Task: estimate the transition-state theory on r²SCAN+rVV10 result for the reaction Si-N + HBr → Si-Br + H-N of one molecule with one Si-N bond in amorphous SiOCN with 11 at.% H (Si40O40N18C10H14 model) (one typical site, r(Si–N) = 1.73 Å, CN of attacked Si = 3 O + 1 N, CN of leaving N = 3 Si, θ(Si–N–Si) = 115°, 122° from the reacting bond) (remark: not checked against measurements; the glass is a bond-switching model; the highest of 2 saddles; no tunnelling or back reaction).
Answer: log10 of the attempt frequency in s⁻¹ at 900 °C, including the zero-point energy factor 12.2